According to DD-PBE0 on HSE06 geometries, Be on Ga's site next to Fe on Ga's site in wurtzite GaN (P63mc) (charge 0, spin 3, about C1 symmetry, nucleus: Ga with 4 N at 1.95 Å, 3.17 Å from the atom with the most spin) (remark: a state with opposed spins is lower; not HSE06's ground state; the isotropic part lacks core polarization) has an A_iso(⁶⁹Ga) of 5.85 MHz and an anisotropic part (A∥ − a_iso)/2 of the ⁶⁹Ga hyperfine interaction of 0.89 MHz.